Simulation summary

Q: What does DFT-LDA give for ScTiN2 in Pmmn (-2% uniaxial strain along [010])?
A: The average DOS within approximately ±0.2 eV of the Fermi level is 0.291 states/eV per atom.

Task: estimate the DFT-LDA result for CoCu in Cmmm.
Answer: average DOS within approximately ±0.2 eV of the Fermi level 1.119 states/eV per atom, average Fermi velocity 2.978 10⁵ m/s, near-E_F spin polarization -67.56 % and maximum local spin moment 1.556 Bohr magnetons

Q: What does GGA-PBE give for tantalum carbide in P-62m?
A: The average DOS within approximately ±0.2 eV of the Fermi level is 0.585 states/eV per atom.

Q: What does PBE+D3(BJ) give for Hf2ZrSe4Te2 in C2/m (biaxially strained by +1.5% in the (100) plane) (remark: doubtful)?
A: The average DOS within approximately ±0.2 eV of the Fermi level is 0.145 states/eV per atom.

Task: estimate the PW91 result for Ni3In in Pm-3m.
Answer: average DOS within approximately ±0.2 eV of the Fermi level 1.063 states/eV per atom, average Fermi velocity 2.238 10⁵ m/s, near-E_F spin polarization -44.53 % and maximum local spin moment 0.218 Bohr magnetons

Task: estimate the DFT-LDA result for CaFe2PAs in I4mm (-2% [100] uniaxial strain).
Answer: average DOS within approximately ±0.2 eV of the Fermi level 0.487 states/eV per atom, strain energy E_s 4.487 meV atom⁻¹ and σ (uniaxial, tension positive) -4.536 GPa

Task: estimate the r²SCAN+rVV10 result for Ga4PbSi in R3m.
Answer: average DOS within approximately ±0.2 eV of the Fermi level 0.394 states/eV per atom

Task: estimate the DFT-LDA result for zinc in P6/mmm.
Answer: average DOS within approximately ±0.2 eV of the Fermi level 0.308 states/eV per atom and average Fermi velocity 12.35 10⁵ m/s

Q: What does GGA-PBEsol give for Ni6GeSi in P4/mmm ((001) in-plane biaxial strain of -3.6%, no out-of-plane cell relaxation) (remark: doubtful)?
A: The average DOS within approximately ±0.2 eV of the Fermi level is 0.413 states/eV per atom and the strain energy E_s is 49.10 meV atom⁻¹.

Task: estimate the optB86b-vdW result for WTaSe3Te in P3m1 (-0.8% [11-20] uniaxial strain).
Answer: average DOS within approximately ±0.2 eV of the Fermi level 0.625 states/eV per atom

Task: estimate the GGA-PBE result for Ti5NiSnGe in Amm2.
Answer: average DOS within approximately ±0.2 eV of the Fermi level 1.061 states/eV per atom

Task: estimate the WC result for TaMo3 in Cmmm.
Answer: average DOS within approximately ±0.2 eV of the Fermi level 0.472 states/eV per atom and average Fermi velocity 7.100 10⁵ m/s